Computed values

GGA-PBEsol gives Ba3Zn3AsP2H3 [R3] (remark: without LO-TO splitting) a highest optical phonon frequency at Γ of 1153 cm⁻¹.

GGA-PBEsol predicts that MgSc3O [Pm-3m] (remark: without LO-TO splitting) has a highest optical phonon frequency at Γ of 420 cm⁻¹.

HSE gives YZrIr2Al [I-4m2] (remark: without LO-TO splitting) a highest optical phonon frequency at Γ of 342 cm⁻¹.

r²SCAN predicts that MgHgTe2 [P-4m2] (+0.5% biaxial strain in the (001) plane) (remark: without LO-TO splitting) has a highest optical phonon frequency at Γ of 247 cm⁻¹.